## AlInO3 [#155], Zn on the In site (Zn_In), 1 in 8
vdW-DF-cx results
remark: doubtful: it includes the strain energy of another functional's geometry
substitution energy: 1.59 eV

## GeAlAsSe [#123], (110) surface plane, 10.9 Å film
optB88-vdW results
remark: doubtful: it includes the strain energy of another functional's geometry
surface energy: 0.39 J/m²

## Si6Sn3GeC2 [#143]
PET-MAD-S 1.6 (machine-learned potential) results
shear modulus (Hill average): 59.21 GPa
Young's modulus (Hill average): 146.5 GPa
highest zone-centre vibration of the computed cell: 751.2 cm⁻¹
energy of mixing from Si2SnGe and Si2SnC in the P31m structure: -39.95 meV/atom
Poisson's ratio (Hill average): 0.237
longitudinal speed of sound in a polycrystal: 6.193 km/s

## SnCu2Ag [#63], (001) surface plane, 8.8 Å film
PET-OMAD-S (machine-learned potential) results
surface energy: 0.93 J/m²

## WTeS [#12], isolated sheet, 1 layer
GGA-PBE results
theoretical smallest direct gap: 1.445 eV

## TiSn3O8 [C222], neutral F interstitial, 36-atom cell
r²SCAN results
net spin moment of the cell: 1 μB
largest spin moment on one atom: 0.658 μB

## gamma′-AlNi3
MEAM (force field) results
volume: 11.4 Å³ per atom

## MoTa [#65], (010) surface plane, 14.0 Å film
PET-MAD-S 1.6 (machine-learned potential) results
surface energy: 2.64 J/m²